1. AlP/AlP0.8125Sb0.1875 on GaAs(001): HSE06 + spin-orbit coupling electron barrier from the first layer into the second 0.121 eV, hole barrier from the first layer into the second -0.485 eV, theoretical first layer's gap 1.89 eV, theoretical second layer's gap 1.52 eV
2. interface of Al0.875Ga0.125As with Ge grown on Ge(110): HSE06 + spin-orbit coupling (remark: this method failed a lab check: barrier for electrons) electron barrier from the first layer into the second -0.0755 eV
3. interface of Al0.3125Ga0.6875N with Al0.75Ga0.25N grown on GaN(0001): HSE06 + spin-orbit coupling electron barrier from the first layer into the second 0.557 eV, theoretical first layer's gap 3.80 eV, theoretical second layer's gap 4.54 eV
4. interface of Al0.625Ga0.375As0.5Sb0.5 with In0.5Ga0.5As grown on InP(001): HSE06 + spin-orbit coupling electron barrier from the first layer into the second -1.00 eV, hole barrier from the first layer into the second 0.0940 eV, theoretical first layer's gap 1.56 eV, theoretical second layer's gap 0.652 eV
5. interface of Ge with Si0.71875Ge0.28125 grown on Ge(001): HSE06 + spin-orbit coupling electron barrier from the first layer into the second -0.546 eV, hole barrier from the first layer into the second 0.386 eV, theoretical first layer's gap 0.716 eV, theoretical second layer's gap 0.556 eV
6. interface of In0.0625Al0.9375As0.5625Sb0.4375 with In0.25Al0.75As0.5Sb0.5 grown on InP(001): HSE06 + spin-orbit coupling electron barrier from the first layer into the second 0.0661 eV, hole barrier from the first layer into the second -0.155 eV, theoretical first layer's gap 1.53 eV, theoretical second layer's gap 1.44 eV
7. interface of InAs with In0.5625Al0.3125Ga0.125As0.8125Sb0.1875 grown on InAs(001): HSE06 + spin-orbit coupling electron barrier from the first layer into the second 0.449 eV, hole barrier from the first layer into the second -0.0763 eV, theoretical first layer's gap 0.300 eV, theoretical second layer's gap 0.673 eV
8. interface of In0.5Ga0.5As with In0.0625Al0.1875Ga0.75As grown on In0.25Al0.75As(001): HSE06 + spin-orbit coupling electron barrier from the first layer into the second 0.359 eV, hole barrier from the first layer into the second 0.127 eV, theoretical first layer's gap 0.727 eV, theoretical second layer's gap 1.21 eV
9. interface of Al0.4375Ga0.5625As with AlAs grown on In0.375Al0.625As(001): HSE06 + spin-orbit coupling electron barrier from the first layer into the second -0.0935 eV, hole barrier from the first layer into the second 0.343 eV, theoretical first layer's gap 1.49 eV, theoretical second layer's gap 1.74 eV
10. interface of In0.375Al0.3125Ga0.3125Sb with In0.625Al0.375As0.125Sb0.875 grown on In0.5Ga0.5Sb(001): HSE06 + spin-orbit coupling electron barrier from the first layer into the second -0.0433 eV, hole barrier from the first layer into the second 0.0696 eV, theoretical first layer's gap 0.668 eV, theoretical second layer's gap 0.694 eV
11. interface of GaAs0.4375Sb0.5625 with Al0.6875Ga0.3125As0.4375Sb0.5625 grown on GaAs0.4375Sb0.5625(001): HSE06 + spin-orbit coupling electron barrier from the first layer into the second 0.534 eV, hole barrier from the first layer into the second 0.305 eV, theoretical first layer's gap 0.675 eV, theoretical second layer's gap 1.51 eV
12. interface of AlAs0.3125Sb0.6875 with GaSb grown on InAs(110): HSE06 + spin-orbit coupling electron barrier from the first layer into the second -0.271 eV, hole barrier from the first layer into the second -0.592 eV, theoretical first layer's gap 1.48 eV, theoretical second layer's gap 0.619 eV